DFT results

Al3BO6 (P2_1) was studied in r²SCAN, where its volumetric mass density equals 3.78 g/cm³, its energy above the convex hull of competing phases equals 34 meV atom⁻¹ and its crystal binding energy relative to isolated atoms equals 6.51 eV per atom.
LiReN2 (R-3m) was studied in r2SCAN+rVV10, where its volumetric mass density equals 10.06 g/cm³ and its crystal binding energy relative to isolated atoms equals 5.51 eV per atom.
Within r2SCAN+rVV10, AcCl3 (P6_3/m) is found to have a volumetric mass density of 4.84 g/cm³, an energy above the convex hull of competing phases of -1471 meV atom⁻¹ and a crystal binding energy relative to isolated atoms of 4.91 eV per atom. Experiment gives it a density of 4.81 g/cm³.
Within r²SCAN, TlAu2VO4 (P-42_1c) is found to have a volumetric mass density of 7.97 g/cm³, an energy above the convex hull of competing phases of 61 meV atom⁻¹ and a crystal binding energy relative to isolated atoms of 4.42 eV per atom.
GdFeNi4Si3 (P4/mmm) was studied in r²SCAN, where its volumetric mass density equals 7.40 g/cm³, its crystal binding energy relative to isolated atoms equals 5.21 eV per atom and its DOS at the Fermi level equals 0.42 per eV per atom.
Within r2SCAN+U, Na2Cd2O3 (Imma) is found to have a volumetric mass density of 4.99 g/cm³ and an energy above the convex hull of competing phases of 36 meV atom⁻¹.
BaSrZrO4 (I4mm) was studied in r²SCAN, where its volumetric mass density equals 5.56 g/cm³ and its crystal binding energy relative to isolated atoms equals 6.35 eV per atom.
La4PdO7 (C2/m) was studied in r2SCAN+rVV10, where its volumetric mass density equals 7.01 g/cm³, its energy above the convex hull of competing phases equals 3 meV atom⁻¹ and its crystal binding energy relative to isolated atoms equals 6.69 eV per atom.